Task: estimate the DD-PBE0 on HSE06 geometries result for Pt(Ga) in GaN (gallium nitride) (charge +2, spin 1/2, about Cs symmetry, nucleus: Ga with 4 N at 1.92 to 2.01 Å, 3.28 Å from the atom with the most spin, mean of 2 alike) (remark: the isotropic part lacks core polarization).
Answer: gallium-69 contact hyperfine constant 16.1 MHz and b(⁶⁹Ga) (axial hf term, A∥ = a + 2b) 2.85 MHz